{"compound": "the reaction 1/3 [CuCl]3(g) + 1/3 NH3(g) → Cu(s) + 1/6 N2(g) + HCl(g)", "method": "CCSD(T) with measured sublimation enthalpies", "reaction enthalpy at 298 K [eV]": 0.26}
{"compound": "otherwise H-terminated Si(110)", "system": "reaction SiCl4(g) → SiCl3* + Cl* (dissociative adsorption) at two top atoms that face each other across a trough (bare Si and bare Si), 1.25 nm² surface cell", "method": "rev-vdW-DF2//r²SCAN+rVV10", "remark": "not checked against measurements", "adsorption energy of the reactant before it reacts (negative values mean binding) [eV]": -0.32, "E_rxn (product vs. separated reactants) [eV]": -2.28}
{"compound": "SiCl4 adsorbed on Si-terminated TaSi2(10-12) precovered with 11.8 Si per nm²", "system": "1.53 nm² cell", "method": "rev-vdW-DF2", "longest chlorine-silicon bond length in the adsorbate [Å]": 2.04}
{"compound": "fragmentation of surface-bound SiH3CH3 into surface-bound CH3 and SiH3 on silicon-terminated NbSi2(10-12) with 13.7 predeposited silicon atoms per square nanometer", "system": "surface cell area 1.53 nm²", "method": "RPBE//rev-vdW-DF2", "remark": "the layer has a lower arrangement that the search missed; the clean surface was searched harder than the layer; it binds differently on the clean surface", "ΔΔE_TS (covered − clean, each vs. gas phase) [eV]": 0.88}
{"compound": "bare a-Al2O3", "system": "Cl atom (bonded to Al of the surface) of reacted BCl3 (split into BCl2 (on Al and O) and Cl (on Al)), adsorbed at a surface density of 0.90 × 10¹⁴ per cm²", "method": "r²SCAN ΔSCF on r²SCAN+rVV10 geometries", "remark": "not checked against measurements; one small patch, and a learned potential made the glass; other products may be lower", "Cl 2p3/2 BE shift (reference: Cl attached to B in BCl3 vapor) [eV]": -2.58, "initial-state term of ΔEB(Cl 2p3/2) relative to Cl attached to B in BCl3 gas [eV]": -1.38, "screening contribution to the Cl 2p3/2 binding energy shift with respect to Cl bound to B in gaseous BCl3 [eV]": -1.20}
{"compound": "silicon vacancy close to the Si(001)/Si3N4 interface", "system": "at a depth of 1.2 Å in the Si from interface 1", "method": "r2SCAN", "remark": "one site in one model; one charge is only metastable; the defect moves or rebonds away from this site; includes a wider rearrangement of the stack; its rebonding leaves an atom further out short of a bond; the same calculation in HSE06 missed its lab check", "+1/0 CTL with respect to the VBM of Si [eV]": -1.61}
{"compound": "GeSe2 in the amorphous state", "system": "reaction Se-Se + CH3OH → Se-OCH3 + H-Se of one molecule with one Se-Se bond, at one 2.38 Å bond picked for a low transition state, with the attacked Se bonded to 1 Ge and 1 Se, and the leaving Se to 1 Ge and 1 Se at an angle of 96° to the bond, with the molecule beside it, before it reacts", "method": "r²SCAN+rVV10", "remark": "a learned potential made the glass", "interatomic distance between the attacked and leaving selenium atoms [Å]": 2.37, "Se–O distance (attacked atom to the molecule's O) [Å]": 3.65, "separation between the incoming molecule's O and the transferred H [Å]": 0.97, "distance between the leaving Se and the transferred H [Å]": 2.73}
{"compound": "amorphous InGaZnO_x (In/Ga/Zn molar ratio 1/3/2)", "system": "Ga atom (bonded to 4 O; 2.87 Å from the defect) at an O vacancy holding one H (charge -1; as H on metal; the missing O was bonded to 2 Ga and 1 Zn; nearest metals Ga at 1.6 Å, Zn at 1.7 Å, Ga at 1.9 Å, Ga at 2.9 Å and Zn at 3.4 Å)", "method": "r2SCAN", "remark": "such values missed their lab check; a learned potential made the glass; it may ionize in a larger cell; metals trap two of the electrons, and in HSE06 such forms are almost never as stable as charge +1", "⁷¹Ga QCC (C_Q) [MHz]": 22.4, "asymmetry parameter η of the electric field gradient tensor": 0.55}